Calculated properties

| compound | symmetry | theory | volumetric mass density [g/cm^3] | ⟨d_NN⟩ [Å] | unit-cell parameter a [Å] | lattice parameter c [Å] | S-site bond distance averaged over the first neighbor shell [Å] |
|---|---|---|---|---|---|---|---|
| Ba2AuS2Br | R-3m, no. 166 | r2SCAN | 4.497 | 2.748 | 5.061 | 30.75 | 2.287 |